compound	system	functional	remark	energy relative to the bulk β (C2/m) phase and free H2O at 0 K [meV per cation]
free-standing β-Ga₂O₃ (2̄01) slab (C2/m phase) with 6 cation layers	indexed on a 12.2 × 3.0 × 5.8 Å cell, 2×1 cell, with 6 H2O taken up on each face per 45 Å² cell	LDA on r²SCAN+rVV10 geometries	not checked against measurements	-412.5